{"compound": "PbLu2Te4", "space_group": "P2/m", "method": "HSE06", "calculated least direct gap [eV]": 1.81}